Simulation summary

V_O + S near the interface of a-HfO2 on a-InGa3Zn2O8, 0.7 Å into the amorphous InGa3Zn2O8 from interface 1; HISS (remark: one site in one model; one charge is only metastable; the glass itself may hold the carrier; includes a wider rearrangement of the stack; an unsure charge correction; the same calculation in HSE06 missed its lab check); E(+6/+5) − E_V, with E_V of amorphous InGa3Zn2O8 4.36 eV
N_O near the a-Al2O3/a-InGa3Zn2O8 interface, 1.2 Å into the amorphous Al2O3 from interface 1, at a site bonded to 2 Al + 1 Ga; HSE06 (remark: one site in one model; a metastable level; includes a wider rearrangement of the stack; not converged with the cell's size; this method missed its lab check); E(+3/+2) − E_V, with E_V of amorphous InGa3Zn2O8 1.17 eV; separation between the amorphous InGa3Zn2O8 conduction-band edge and the +3/+2 trap level, E_C − E_t 1.69 eV; E(+3/+2) − E_V, with E_V of amorphous Al2O3 0.89 eV; separation between the amorphous Al2O3 conduction-band edge and the +3/+2 trap level, E_C − E_t 4.55 eV